{"formula": "B5PAs2Sb2", "sg": "I-4m2", "xc": "vdW-DF", "theoretical lowest direct bandgap [eV]": 0.803}
{"formula": "NaMgAsI6", "sg": "P312", "xc": "AM05", "remark": "doubtful", "directional harmonic mean hole mass ⟨1/m_h*⟩⁻¹ [m_e]": 2.084}
{"formula": "HfW4Si3C8", "sg": "P3m1", "case": "+3% biaxial strain in the (0001) plane", "xc": "HSE06 hybrid DFT", "near-Fermi-level density of states (DOS, window half-width ≈ 0.4 eV) [states/eV per atom]": 0.337}
{"formula": "UCu2P2O10", "sg": "C2/m", "case": "+2% biaxial strain in the (010) plane", "xc": "HSE03", "theoretical electronic band gap [eV]": 3.51}